Calculated properties

Calculations on AgCu2Ba8 (space group C2/m) with r²SCAN yield a calculated band gap of 0.00 eV.